Computed values

r²SCAN+rVV10 run on bare NiAl(110), surface Al atom (bonded to 6 Ni and 4 Al, and to Co of the adsorbate; level with the adsorbate-free surface's top heavy atom) beside intact adsorbed Co(CO)3(NO), coverage 1.08 per nm² finished: minimum Al–Ni bond length = 2.42 angstrom, maximum Al–Ni bond length = 2.58 angstrom, minimum bond distance r_min(Al–Al) = 2.88 angstrom, length of the longest aluminum–aluminum bond = 2.95 angstrom, distance from surface Al to the bonded Co atom of the adsorbate = 2.56 angstrom